DFT results

| crystal | symmetry | system | theory | remark | result |
|---|---|---|---|---|---|
| ordered Ge0.5Sn0.5O | P4mm, tetragonal | - | rev-vdW-DF2 | - | formation energy -1.33 eV/atom |
| ordered PbS0.8Se0.2 | C2/m, monoclinic | +1.5% biaxial strain parallel to (001) | DFT-LDA | - | volume 26.0 Å³/atom |
| NbFeGa | Pnma, orthorhombic | - | DFT (PBE) | - | formation energy -0.21 eV/atom |
| HfTiO4 | I-4m2 | -1.2% biaxial strain in the (001) plane | DFT (PBEsol) | doubtful | mean electron effective mass 0.78 m_e |
| cadmium pyrovanadate (Cd2V2O7) | Fd-3m, cubic | lattice fixed to that of Cd2Ta2O7 | TPSS | - | theoretical band gap 1.28 eV |
| Na2La2Ti3O10 | I4/mmm, tetragonal | +4.5% biaxial strain parallel to (001), zero out-of-plane strain | DFT (PBEsol) | - | energy relative to the unstrained cell 45.84 meV/atom; mean in-plane stress, positive in tension 12.18 GPa |
| ordered Mg0.125Zn0.875O | Pm, monoclinic | +0.8% biaxial strain parallel to (010) | DFT (PBE) | - | longest distance from O to its first shell of neighbours 2.022 Å; strain normal to the (010) plane -0.813 % |
| In6AlPAs6 | Cm, monoclinic | - | SevenNet-0+D3(BJ) (machine-learned potential) | - | formation energy -0.21 eV/atom |